Computed values

α-Ga₂O₃ (R-3c) with Ti at 6.25% of the Ga positions and a dopant density of 2.6 × 10²¹ /cm³ (periodic array of neutral dopants, at the undoped r2SCAN lattice, site symmetry 1, no spin-orbit coupling) was studied in LAK on r2SCAN geometries (remark: not checked against measurements; another form is close in energy, and other methods may prefer it), where its mean energy of the second-lowest majority-spin Ti d level in the conduction band above the valence band edge equals 7.14 eV, its bottom of the second-lowest Ti d level in the conduction band in the majority-spin channel, referenced to the valence band maximum equals 6.61 eV, its top of the second-lowest majority-spin Ti d level in the conduction band above the valence band edge equals 8.21 eV, its filling of the second-lowest majority-channel Ti d resonance in the conduction band equals 0.0 % and its fraction of the second-lowest majority-spin Ti d conduction-band state localized on Ti equals 46 %.